Within PET-OMat-S (machine-learned potential), ordered Hf0.5Ti0.5VO4 (No. 1) is found to have a transverse sound velocity vt of the polycrystalline aggregate of 4.110 km s⁻¹ and a Debye characteristic temperature from elastic data of 611.6 K.
Within PET-MAD-S 1.6 (machine-learned potential), ordered Ba0.25Sr0.75S (No. 221) is found to have a transverse sound velocity vt of the polycrystalline aggregate of 2.962 km s⁻¹ and a Debye characteristic temperature from elastic data of 317.4 K.
Within MACE-MPA-0+D3(BJ) (machine-learned potential), Ba2Sn2HfZr3O12 (Cm) is found to have a transverse sound velocity vt of the polycrystalline aggregate of 3.244 km s⁻¹ and a Debye characteristic temperature from elastic data of 437.5 K.
Within DFT (PBEsol), YLuScAlO6 (R3) is found to have a transverse sound velocity vt of the polycrystalline aggregate of 3.602 km s⁻¹ and a Debye characteristic temperature from elastic data of 526.7 K.